DFT results

ωB97X-D3(BJ) predicts that gaseous SbCl2(NiPr2) (name: dichloro(diisopropylamido)antimony) has a centre-to-ligand Sb–Cl distance of 2.346 angstrom, a distance between Sb and N of 1.965 angstrom, a Cl–Sb–Cl valence angle of 94 °, a narrowest Cl–Sb–N angle of 97 ° and a θ$_{max}$(Cl–Sb–N) of 98 °.